First-principles data

Crystal & Symmetry & Case & Functional & Remark & Result \\
\hline
manganese(II) nitride (Mn₃N₂) & I4/mmm, no. 139 & ε_[001] = +1.5%, uniaxial & PBEsol+DMFT & not the ground state & calculated energy gap 0.00 eV \\
Ca₄N₂Se & Cmcm, no. 63 & - & hybrid DFT (HSE06) & - & calculated energy gap 1.76 eV \\
La₃Ag₃Sb₄ (lanthanum silver antimonide) & I-43d, no. 220 & - & LMBJ & - & effective mass of electrons 0.37 m_0 \\
NaSr₂Pb₂B₃N₆ & Fmmm, no. 69 & - & DFT-PBEsol & - & calculated Eg (direct) 0.972 eV \\
intermetallic Sr₄Hg₅La & P4/mmm, no. 123 & - & optB88-vdW & doubtful: it includes the strain energy of another functional's geometry & ΔEf -0.60 eV atom⁻¹ \\
ordered Sn₁.₅Si₁.₅N₄ & C2, no. 5 & ε_[001] = +1%, uniaxial & evGW0@r2SCAN & - & calculated Eg (direct) 3.132 eV \\
ordered Si₀.₅Ge₀.₅SbSe₃ & R-3, no. 148 & ordering with R-3 symmetry, 0% of pairs unlike & rev-vdW-DF2 & - & relative energy E_rel (reference: R3 ordering) 1.562 meV/atom \\
intermetallic TaPt & Pm-3m, no. 221 & cell parameters taken from TaCo & DFT (r2SCAN) & - & N(E) within ~0.2 eV of EF 1.125 states/eV per atom; avg. Fermi velocity vF 5.562 10⁵ m/s; second-order elastic constant C11 238.9 GPa; second-order elastic constant C12 576.1 GPa; second-order elastic constant C44 78.14 GPa \\